Task: estimate the DFT-HSE06 result for oxygen-site nitrogen neighboring indium-site zinc in cubic indium oxide (charge +3, spin 1/2, on the In site with 6 O at a mean 2.19 Å, about C1 symmetry, nucleus: N with 2 O at 1.33 Å and 1 Zn at 1.93 Å, part of the defect and with the most spin).
Answer: l = 1 component of the spin population in the atom's PAW sphere 0.430 electrons

Task: estimate the DD-r²SCAN result for C on Si's site next to interstitial H in alpha-quartz SiO2 (P3221) (net spin 1 μB at charge 0 and 0 μB at charge -1, in a metastable form at charge 0) (remark: one charge is never the lowest (negative U); such barriers missed their lab check, and real ones can be far lower).
Answer: classical electron trapping barrier from configuration-coordinate potential energy curves, defect charge 0 before capture 0.25 eV and nonradiative electron capture barrier in the Marcus approximation, charge state 0 before capture 0.13 eV

Task: estimate the DFT-r2SCAN result for F on O's site next to Si on Zr's site in monoclinic ZrO2 (P21/c) (charge -1, on the O site with 4 Zr at 2.15 to 2.27 Å, atom: Si with 3 O at 1.74 to 1.79 Å, part of the defect).
Answer: net Bader charge on Si in the ground state 1.88 e

Task: estimate the DFT-r2SCAN result for an O atom (of a hydroxyl; neighbours Ga at 2.08 Å (which has 6 O), In at 2.14 Å (5 O), Ga at 2.16 Å (5 O); H at 0.992 Å; 0.99 Å from the defect) at interstitial H (charge +1; as a hydroxyl; nearest metals In at 2.6 Å, Ga at 2.6 Å, Ga at 2.7 Å, In at 2.9 Å and In at 2.9 Å) in amorphous oxide of In and Ga in the atomic ratio 3:1 (remark: such values missed their lab check; a learned potential made the glass).
Answer: ¹⁷O C_Q -4.79 MHz and asymmetry parameter of the nuclear quadrupole interaction 0.44

Q: What does LAK on r²SCAN geometries give for an O atom (bonded to 3 In and 1 Zn; 3.28 Å from the defect) at interstitial H (charge -1; as H on metal; nearest metals In at 1.8 Å, In at 1.9 Å, Zn at 2.9 Å, In at 3.0 Å and In at 3.2 Å) in amorphous In-Zn oxide (In:Zn = 2:1) (remark: such values missed their lab check; a learned potential made the glass; usually not the lowest form at this charge)?
A: The ¹⁷O C_Q is 2.41 MHz.

Q: What does PBE0-D3(BJ)/SMD//B3LYP-D4 give for the reaction Si(SiH3)F2-SiH3 + HF2⁻ (Si-Si cleavage, aqueous, Si cluster model) (2 extra explicit H2O, [etchant] = 1 M, associative pathway) (remark: this method missed its lab check)?
A: The Gibbs energy of activation at 25 °C taken as the largest increase from the reactants or any preceding minimum is 64.8 kJ/mol and the common logarithm of the transition-state theory (TST) rate per bond per second in 1 molar etchant at 25 °C is 1.4.

Task: estimate the LAK on r²SCAN geometries result for a Ga atom (neighbours O at 1.85, 1.86 and 1.88 Å; H at 1.55 Å; nearest metal Zn at 2.98 Å; 1.55 Å from the defect) at interstitial H (charge -1; as H on metal; nearest metals Ga at 1.5 Å, Zn at 2.0 Å, Ga at 3.0 Å, Ga at 3.3 Å and Ga at 3.3 Å) in amorphous oxide of Ga and Zn in the atomic ratio 5:1 (remark: such values missed their lab check; a learned potential made the glass; usually not the lowest form at this charge; includes a lasting rearrangement of the glass).
Answer: gallium-71 quadrupolar coupling C_Q -24.3 MHz and asymmetry parameter of the nuclear quadrupole interaction 0.26

Task: estimate the optB86b-vdW on r²SCAN geometries result for iridium-site vanadium in iridium oxide (P4_2/mnm, tetragonal) (chemical potentials bounded by the elemental phases or spontaneous vacancy formation, competing compounds not considered) (remark: not checked against measurements).
Answer: solution energy of V under Ir-rich conditions, relative to bulk V -4.61 eV and solution energy of V under O-rich conditions, relative to bulk V -7.45 eV